Computed values

N_O defect in amorphous InGaZnO4 with a low mass density of 5.53 g cm⁻³, charge 0, with N bonded to In at 2.15 Å, In at 2.16 Å, In at 2.21 Å, In at 2.62 Å
functional: r2SCAN
remark: a learned potential made the glass
atoms-in-molecules (AIM) charge on that nitrogen atom: -1.15 e

N-for-O substitution in amorphous In-Zn oxide with 2 In to every 1 Zn, charge 0, with N bonded to In at 2.12 Å, In at 2.15 Å, In at 2.24 Å, In at 2.24 Å
functional: r2SCAN
remark: a learned potential made the glass
atoms-in-molecules (AIM) charge on that nitrogen atom: -1.24 e

nitrogen substituting for oxygen in amorphous indium gallium zinc oxide (In:Ga:Zn = 2:1:1), charge 0, with N bonded to Zn at 1.92 Å, In at 2.13 Å, In at 2.15 Å, In at 2.21 Å
functional: r2SCAN
remark: a learned potential made the glass
atoms-in-molecules (AIM) charge on that nitrogen atom: -1.27 e

N on O's site in amorphous In-Ga oxide (In:Ga = 1:1), charge 0, with N bonded to Ga at 1.84 Å, In at 2.10 Å, In at 2.15 Å
functional: r2SCAN
remark: a learned potential made the glass
atoms-in-molecules (AIM) charge on that nitrogen atom: -1.15 e

N-for-O substitution in amorphous Ga-Zn oxide with 1 Ga to every 5 Zn, 0 charge state, N coordinated by two Ga (1.85, 1.87 Å) and one Zn (1.93 Å)
functional: r2SCAN
remark: a learned potential made the glass
atoms-in-molecules (AIM) charge on that nitrogen atom: -1.18 e

N-for-O substitution in amorphous Ga-Zn oxide with 2 Ga to every 1 Zn, 0 charge state, N coordinated by two Ga (1.86, 1.93 Å) and one Zn (1.96 Å)
functional: r2SCAN
remark: a learned potential made the glass
atoms-in-molecules (AIM) charge on that nitrogen atom: -1.16 e